| Compound | Symmetry | System | Method | Average nearest-neighbor distance ⟨d_NN⟩ [Å] | Slab thickness d between the centres of the outermost atoms [Å] | Separation of the closest pair of atoms [Å] |
|---|---|---|---|---|---|---|
| beta-SbO2 | C2/c | (001) surface, 9.1 Å film | DFT (PBEsol) | 1.975 | 8.701 | 1.928 |